First-principles data

| compound | symmetry | system | functional | remark | formation energy [eV] |
|---|---|---|---|---|---|
| ordered Ta0.5Nb0.5N | Cm, no. 8 | neutral V(Ta) defect (site 1 of 2), 24-atom supercell, elemental reference states | r2SCAN | - | 3.44 |
| ThAl4C4 | I4/m, no. 87 | neutral V(Al) defect, 27-atom supercell, elemental reference states | PET-OMat-S (machine-learned potential) | - | 5.44 |
| zinc-blende mercury sulfide | - | neutral Hg(i) defect, 32-site supercell, μ_Hg at the Hg-rich limit | PBEsol | doubtful: the cell, or its vacuum, may be too small for this result | 2.36 |
| Ga4Al3As7 | R3m, no. 160 | neutral V(As) defect (site 6 of 7), 56-atom supercell, elemental reference states | PBEsol | - | 3.62 |
| ordered Ge1.5Si1.5N4 | Imm2, no. 44 | neutral V(Si) defect (6-fold site), 28-atom supercell, elemental reference states | PBE | - | 8.24 |
| ZrWC2 | R-3m | neutral C vacancy, 28-atom cell, from the pure elements | PBEsol | - | 0.27 |
| ordered Sn0.5Ge0.5O2 | Pnc2, no. 30 | neutral Ge(Sn) defect, 24-atom supercell, elemental reference states | PBE | doubtful: it includes the strain energy of another functional's geometry | -0.29 |
| ZrTiN2 | R-3m | neutral Zr-on-Ti antisite, 28-atom cell, from the pure elements | BLYP | doubtful: it includes the strain energy of another functional's geometry | 0.46 |